Simulation summary

According to DFT-PBEsol, tetragonal Rh₂ZnIn in P4/mmm, No. 123 ((110)-plane biaxial strain: -1%) has a min. optical phonon freq. at Γ (imag. as negative) of 131.1 cm⁻¹.
According to vdW-DF3-opt2, cubic TiNbVW in F4̄3m, No. 216 ((001)-plane biaxial strain: +1.5%) has a min. optical phonon freq. at Γ (imag. as negative) of 156.1 cm⁻¹.
At the DFT-r2SCAN level, orthorhombic NbMo₄Si in Amm2, No. 38 (uniaxial strain ε = +1% along [001]) shows a min. optical phonon freq. at Γ (imag. as negative) of 104.4 cm⁻¹.
According to PET-OMAD-S (machine-learned potential), tetragonal Hf₂RhAu in P4/mmm, No. 123 (remark: doubtful: it relaxed to a cell whose proportions differ from the given one's by over 8%) has a min. optical phonon freq. at Γ (imag. as negative) of 72.90 cm⁻¹.
According to DFT-PBEsol, orthorhombic In₃SbP₂As₂ in Amm2, No. 38 (fixed In₃GaP₂As₂ cell) has a min. optical phonon freq. at Γ (imag. as negative) of -52.80 cm⁻¹.
At the DFT-r2SCAN level, monoclinic Ti₄BO in P2/m, No. 10 shows a min. optical phonon freq. at Γ (imag. as negative) of 192.7 cm⁻¹.
According to DFT-r2SCAN, rhombohedral Cd₂Zn₂SSe₃ in R3m, No. 160 has a min. optical phonon freq. at Γ (imag. as negative) of 28.03 cm⁻¹.
According to DFT-PBEsol, rhombohedral CdMg₆S₇ in R3m, No. 160 has a min. optical phonon freq. at Γ (imag. as negative) of 30.32 cm⁻¹, an average high-frequency dielectric constant of 4.399, a polarization-averaged long-wavelength refractive index of 2.097 and a refractive index difference ne − no of -0.012.
At the DFT-PBEsol level, orthorhombic In₂AlBAs₄ in Amm2, No. 38 shows a min. optical phonon freq. at Γ (imag. as negative) of 42.35 cm⁻¹.
According to DFT-PBEsol, tetragonal BeMgZn₂S₄ in P4̄2m, No. 111 ((100)-plane biaxial strain: -1.5%) has a min. optical phonon freq. at Γ (imag. as negative) of 89.04 cm⁻¹, an average high-frequency dielectric constant of 5.444 and a polarization-averaged long-wavelength refractive index of 2.333.
According to DFT-PBEsol, TiAg3 in P63/mmc (+2% biaxial strain in the (0001) plane) has a min. optical phonon freq. at Γ (imag. as negative) of 56.54 cm⁻¹.
According to DFT-r2SCAN, tetragonal ScPd₂Zn in P4/mmm, No. 123 has a min. optical phonon freq. at Γ (imag. as negative) of 111.1 cm⁻¹, a ρab (phonon-limited, 300 K) of 29.89 μΩ·cm, a ρc (phonon-limited, 300 K) of 10.06 μΩ·cm, an electron-phonon coupling constant λ of 0.321 and an electron mean free path at 300 K of 7.237 nm.
At the PET-OMAD-S (machine-learned potential) level, cubic SrYAl₄ in F4̄3m, No. 216 ((110)-plane biaxial strain: -0.5%) shows a min. optical phonon freq. at Γ (imag. as negative) of 131.1 cm⁻¹.
At the SevenNet-0 (machine-learned potential) level, monoclinic BaSr₅SSe₃Te₂ in Cm, No. 8 (uniaxial strain ε = -2.4% along [100]) shows a min. optical phonon freq. at Γ (imag. as negative) of 40.08 cm⁻¹.
According to DFT-PBEsol, tetragonal BeCd₃Se₄ in I4̄2m, No. 121 has a min. optical phonon freq. at Γ (imag. as negative) of 47.76 cm⁻¹.
At the DFT-r2SCAN level, rhombohedral Ga₅N₂As₂Sb in R3m, No. 160 ((0001)-plane biaxial strain: +2%) shows a min. optical phonon freq. at Γ (imag. as negative) of 40.31 cm⁻¹.
At the DFT-r2SCAN level, orthorhombic HfO₂ in Pmn2₁, No. 31 shows a min. optical phonon freq. at Γ (imag. as negative) of 117.1 cm⁻¹, a lattice thermal conductivity (κxx + κyy + κzz)/3 at 300 K of 12.88 W/m·K and an average κL at 300 K (isotopically pure) of 12.92 W/m·K. Experiment gives HfO2 (monoclinic, P21/c) a thermal conductivity of 1.14 W/(m K).
According to DFT-r2SCAN, CaGa2Se2Te2 in Cccm has a min. optical phonon freq. at Γ (imag. as negative) of 35.27 cm⁻¹, a lattice thermal conductivity (κxx + κyy + κzz)/3 at 300 K of 0.877 W/m·K and an average κL at 300 K (isotopically pure) of 0.887 W/m·K.
At the DFT-PBEsol level, rhombohedral Sc₂InYN₄ in R3̄m, No. 166 shows a min. optical phonon freq. at Γ (imag. as negative) of 96.29 cm⁻¹, an average high-frequency dielectric constant of 10.19 and a polarization-averaged long-wavelength refractive index of 3.192.
At the r²SCAN+rVV10 level, SnGe3S4 in Pm (+2.4% biaxial strain in the (001) plane) shows a min. optical phonon freq. at Γ (imag. as negative) of 47.68 cm⁻¹.
At the PBE0+SOC level, rhombohedral CsBaF₃ in R3c, No. 161 (fixed FrBaF₃ cell) shows a min. optical phonon freq. at Γ (imag. as negative) of 44.13 cm⁻¹.
According to DFT-PBEsol, cubic MgO₂ ((001)-plane biaxial strain: -3%) has a min. optical phonon freq. at Γ (imag. as negative) of 207.1 cm⁻¹, a lattice thermal conductivity (κxx + κyy + κzz)/3 at 300 K of 35.81 W/m·K and an average κL at 300 K (isotopically pure) of 37.57 W/m·K.
At the MACE-MPA-0 (machine-learned potential) level, orthorhombic Ti₂TaSn in Ama2, No. 40 shows a min. optical phonon freq. at Γ (imag. as negative) of 70.90 cm⁻¹.
According to PET-OMat-S (machine-learned potential), monoclinic Au₂ZnSiS₂Te₂ in C2, No. 5 has a min. optical phonon freq. at Γ (imag. as negative) of 24.88 cm⁻¹.
At the MACE-MPA-0 (machine-learned potential) level, Cd5Ag in P4/mmm shows a min. optical phonon freq. at Γ (imag. as negative) of 17.07 cm⁻¹.
According to rVV10, monoclinic VSn₃Se₈ in P2/m, No. 10 has a min. optical phonon freq. at Γ (imag. as negative) of -104.5 cm⁻¹.
According to HSE06+D3(BJ), 3R-TaSe₂ in R3m, No. 160 (pressurized to 4 GPa) has a min. optical phonon freq. at Γ (imag. as negative) of 158.4 cm⁻¹.
At the PET-MAD-S 1.6 (machine-learned potential) level, Ta5Au in Cmmm shows a min. optical phonon freq. at Γ (imag. as negative) of 68.89 cm⁻¹.
At the PET-OMat-S (machine-learned potential) level, ZrTi2CdIn2 in I4/mmm shows a min. optical phonon freq. at Γ (imag. as negative) of 70.01 cm⁻¹.
At the MACE-MPA-0 (machine-learned potential) level, SrCaY2Au4Zn4 in C2/m (+1.2% biaxial strain in the (001) plane) shows a min. optical phonon freq. at Γ (imag. as negative) of 39.95 cm⁻¹.
At the CHGNet 0.3.0 (machine-learned potential) level, tetragonal LuInV₂O₈ in I4̄m2, No. 119 shows a min. optical phonon freq. at Γ (imag. as negative) of 68.07 cm⁻¹.
According to r²SCAN+D3(BJ), tetragonal Ca₂SrHf₂O₇ in I4/mmm, No. 139 has a min. optical phonon freq. at Γ (imag. as negative) of -109.2 cm⁻¹, an average high-frequency dielectric constant of 3.912, a polarization-averaged long-wavelength refractive index of 1.978 and a refractive index difference ne − no of 0.029.